Calculated properties

When planar-constrained hexagonal h-GaN with 16.7% of the cations replaced by Dy (zero external stress, random alloy modelled by one Ga40Dy8N48 SQS) is calculated with LDA (remark: not checked against measurements), the energy relative to the wurtzite-type (B4) structure is 351.6 meV per formula unit.
When PCl3 adsorbed on dehydrated surface of amorphous SiO2 bearing strained, exposed Si centers and 1.4 free OH groups per square nanometer (lateral cell area: 1.45 nm²) is calculated with optB88-vdW//r2SCAN+rVV10 (remark: not checked against measurements; one patch of a glass that a learned potential made; the slab has a lower form), the E_ads of the molecule (negative = bound) is -0.76 eV.
When the bcc W(110) / Pd3Si-terminated Fe2P-type Pd2Si(0001) junction (stacking from bottom to top, 21:4 coincidence cell, strain ≤ 1.9%, close-packed rows rotated by 14° from one crystal to the next) is calculated with r²SCAN (remark: this method missed its lab check; an idealized interface), the Wad of the W/Pd2Si interface with W below is 3.67 J m-2.
When the reaction AlH(dmap)* → AlH* + dmap* on Cu(111) (dmap: 1-dimethylamino-2-propoxide) is calculated with rev-vdW-DF2 (remark: this method puts whole depositions too far uphill), the ΔrE for separately adsorbed species is 1.37 eV.
When the etch step (*Si)2(*SiH)CH + H(g) → (*Si)2CH2 + *SiH• (H• breaking the C-Si dimer bond, from the C side; C in place of the reacting Si atom) on H-terminated Si(100)-(2×1) (one H per dimer atom) (periodic slab with a lateral area of 1.18 nm²) is calculated with r2SCAN+rVV10, the length of the newly formed C–H bond in the product is 1.10 Å.
We ran ωB97X-D3(BJ) on the product complex of the gas-phase ligand exchange NbBr5 + Al(CH3)3 → Nb(CH3)Br4 + Al(CH3)2Br (singlet) and found that its Nb–Br separation for the bond that undergoes scission in the reaction is 2.75 Å, its MBO of the Nb–Br bond that breaks in the reaction is 0.62, its Al–C separation for the bond that undergoes scission in the reaction is 5.05 Å, its MBO of the Al–C bond that breaks in the reaction is 0.00, its r(Nb–C) for the bond made in the reaction is 2.13 Å and its Nb-C Mayer bond order (bond formed by the reaction) is 1.18.
When antisite As on the Ga sublattice (As_Ga) in cubic AsGa (+1 charge state, S = 1/2, nearly tetrahedral (Td) symmetry) is calculated with HSE, the total net spin on arsenic atoms is 0.86 electrons and the total net spin on gallium atoms is 0.14 electrons.
When BN adsorbed on Si-terminated C54-TiSi2(111) is calculated with rev-vdW-DF2 (remark: the surface itself rearranges), the minimum adsorbate–surface B–Si distance is 2.04 Å, the minimum adsorbate–surface B–Ti distance is 2.26 Å, the minimum adsorbate–surface N–Si distance is 1.75 Å, the minimum adsorbate–surface N–Ti distance is 2.11 Å and the length of the B–N bond in the adsorbed state is 1.41 Å.
When the etch step (*N)3Si(NH2) + HF(g) + NH3(g) → (*N)3SiF + NH3(g) + NH3(g) (HF replacing NH2, with NH3 as the proton's relay) on β-phase Si3N4 (10-10) surface functionalized with NH2 at 4.5 groups/nm² and NH at 4.5 groups/nm² (periodic slab with a lateral area of 1.32 nm²) is calculated with rev-vdW-DF2//r2SCAN+rVV10 (remark: not checked against measurements), the pre-reaction coadsorption energy of the two molecules (negative values indicate binding) is -1.40 eV, the reaction energy from separated reactants to separated products is -0.89 eV, the ΔEr for the most favorable site identified (isolated reactants → isolated products) is -1.04 eV, the energy of reaction from infinitely separated reactants to surface-bound products prior to desorption is -1.61 eV and the ΔE_des for removal of both gas-phase products is 0.72 eV.
We ran transition-state theory on RPBE with r2SCAN+rVV10's prefactor on the Cu monomer at an A step (square microfacet) on Ir(111) (remark: the same calculation in r2SCAN+rVV10 missed its lab check on barriers) and found that its edge-diffusion jump rate per path along the base of the step at 25 °C is 2600 s⁻¹, its edge-diffusion jump rate per path along the base of the step at 100 °C is 200000 s⁻¹, its edge-diffusion jump rate per path along the base of the step at 250 °C is 2.9e+07 s⁻¹ and its edge-diffusion jump rate per path along the base of the step at 400 °C is 4.6e+08 s⁻¹.
We ran HSE06 ΔSCF on r2SCAN geometries on an In atom (with a share of the trapped electrons; neighbours O at 2.16, 2.18, 2.43 and 2.59 Å; nearest metal Ga at 2.75 Å; 1.73 Å from the defect) at an O vacancy holding one H (charge -1; as H on metal; the missing O was bonded to 1 In, 1 Ga and 1 Zn; nearest metals Ga at 1.4 Å, In at 1.7 Å, Zn at 2.2 Å, Zn at 3.3 Å and In at 3.5 Å) in InGaZnO4 in the amorphous phase (remark: not checked against measurements; a learned potential made the glass; metals trap two of the electrons, and in HSE06 such forms are almost never as stable as charge +1; without the cell's charged background, about 0.2 eV higher per unit of positive charge) and found that its ΔEB(In 3d) with respect to the pristine-film In average is -0.14 eV.
When the reaction GaH3(OH2)(g) + e⁻ → GaH2(OH2)⁺(g) + H(g) + 2e⁻ is calculated with ωB97M-V//ωB97X-D3(BJ) (remark: not checked against measurements), the 0 K thermochemical limit for the reaction is 9.24 eV.
When BTa (Cmcm) (relaxed using the r2SCAN functional, c the shortest axis and b the longest) is calculated with LAK + Boltzmann transport with a constant relaxation time (remark: the same calculation in r2SCAN missed its lab check on Hall coefficients for a constant mean free path), the low-field Hall coefficient R0 for H ∥ a at T = 295 K is -5.49 ×10⁻¹⁰ m³/C, the ordinary RH at 295 K (H ∥ b, low-field limit, negative if electron-like) is -5.08 ×10⁻¹⁰ m³/C, the ordinary weak-field Hall coefficient at 295 K with the field along the c axis (negative for electron-like carriers) is -10.0 ×10⁻¹⁰ m³/C and the low-field ordinary Hall constant at 295 K, averaged over field directions (positive if hole-like) is -6.87 ×10⁻¹⁰ m³/C.
We ran rev-vdW-DF2 on the band of the bend of NH bonded to Al and Hf (mixed with the rock of NH2 bonded to Al; the lower in wavenumber of 2 such; one mode per cell) at the reacting site after the step N-H* + Hf(NEtMe)4 → N-Hf(NEtMe)3* + HNEtMe on AlN(10-10) passivated with one NH2 group on every outermost Al and one H atom on every outermost N (lateral cell size 0.9 nm²) (remark: the product may have lower forms) and found that its harmonic frequency ω is 676 cm^-1.
We ran transition-state theory on optB88-vdW//r2SCAN+rVV10 on the reaction [C5H14NSi]* + MoCp2H2 → H* + [C5H14NSi]MoH(C5H5)2* (MoCp2H2 = bis(cyclopentadienyl)dihydridomolybdenum) at a full inhibitor layer of (dimethylamino)trimethylsilane (bound by SiMe3(NMe2) → SiC5H14N* + ½ H2; 2.0 per nm²) on bare W(110) (1.48 nm² cell, gas at 10 Pa) (remark: not checked against measurements; a structure isn't fully relaxed; from a constrained structure, not a true saddle; with estimated vibrations) and found that its log10 of the first-order rate constant for reaction of the adsorbed species, in s⁻¹, at 250 °C is -28.8.
We ran LDA on an antiparallel bilayer of PtSe2 sliding from AbC AcB to AbC BaC stacking (at -4% biaxial strain, sites lettered from the bottom, anions in capitals) (remark: not checked against measurements) and found that its 2D elastic stiffness constant C11 of the monolayer is 77.1 N/m and its 2D elastic stiffness constant C12 of the monolayer is 28.0 N/m.
When the polar dissociation of an isolated PH(NH2) molecule to P(NH2)⁺ and H⁻ by electron impact is calculated with ωB97M-V//ωB97X-D3(BJ) (remark: not checked against measurements; a structure keeps a stray imaginary mode), the 0 K thermochemical limit for the reaction is 9.88 eV.
When a defect pair of F replacing O and the O vacancy (F_O–V_O) in monoclinic HfO2 (P2_1/c) (ground-state structure at each charge state q) is calculated with HSE (remark: not checked against measurements), the relaxation volume (charge state +1, electron reservoir at the VBM) is -0.9 Å3, the relaxation volume in charge state +1 with the Fermi level at the conduction band minimum is -0.8 Å3, the dE_f/dε_∥ ((001) biaxial strain, tension positive, charge state +1, EF = E_VBM) is 26 meV/% and the formation energy change per unit tensile strain under [100] uniaxial stress, q = +1, EF at the valence band maximum is 29 meV/%.
When Pt_6 supported on hydroxylated α-Al2O3 (0001) with 15.3 bridging OH/nm² (lowest-energy structure found, unreacted with the surface) is calculated with r2SCAN+rVV10 (remark: this method missed its lab check), the cluster binding energy per atom vs. separated adatoms on the surface (positive = bound) is 1.94 eV, the energy cost of splitting off one atom as an isolated adatom is 2.88 eV, the energy per atom relative to the bulk metal is 2.19 eV, the average energy per atom needed to remove all atoms of the cluster from the surface to vacuum as free atoms is 3.92 eV, the E_frag (4 + 2 atoms, fragments adsorbed) is 3.55 eV and the E_frag (3 + 3 atoms, fragments adsorbed) is 3.53 eV.
When gaseous [(CuF)2]⁺ (doublet, cation of: copper monofluoride dimer) is calculated with ωB97X-D3(BJ), the ZPE correction is 0.123 eV, the smallest harmonic wavenumber is 54 cm^-1 and the highest harmonic frequency is 750 cm^-1.
When an interstitial N atom (N_i) in cubic diamond (C) (Δμi = 0 for all elements, relative to the elemental phases) is calculated with rev-vdW-DF2 with HSE06 band edges (remark: a lower state may be missing; not checked against measurements), the formation energy for EF in the middle of the band gap is 9.77 eV and the favored charge state for the Fermi level at the gap center is 0.00 e.
When the O-on-B substitutional defect paired with a neighbouring H adatom in unsupported monolayer h-BN is calculated with HSE (remark: the same atoms are lower as another defect; such sites, shapes and spins missed their lab check), the Bader (QTAIM) charge of the O atom, q = -1 is -0.44 e, the d(H–N) to the nearest neighbour at q = -1 is 1.05 Å, the Bader (QTAIM) charge of the H atom, q = -1 is 0.52 e, the N_↑ − N_↓ (q = -2) is 0.0 μB, the d(O–N) to the nearest neighbour at q = -2 is 1.35 Å and the Bader (QTAIM) charge of the O atom, q = -2 is -0.75 e.
When an O atom (bonded to 3 Ga at 1.91 to 1.93 Å) in amorphous oxide of In and Ga in the atomic ratio 1:2 (defect-free quenched configuration #2) is calculated with r2SCAN with semicore states (remark: such values missed their lab check; a learned potential made the glass), the ¹⁷O quadrupole coupling constant (C_Q) is 5.69 MHz.
We ran HSE06 (relaxed in HSE06) on the N-for-O substitution in amorphous In-Ga oxide with 2 In to every 1 Ga (site-averaged) (remark: a learned potential made the glass; not checked against measurements, and a related check on crystals missed) and found that its (+1/0) defect level below the bottom of the conduction band is 0.57 eV, its (0/−1) defect level below the bottom of the conduction band is 0.62 eV, its (+1/−1) defect level above the top of the valence band is 1.94 eV, its (+1/0) defect level above the top of the valence band is 1.93 eV and its (0/−1) defect level above the top of the valence band is 1.90 eV.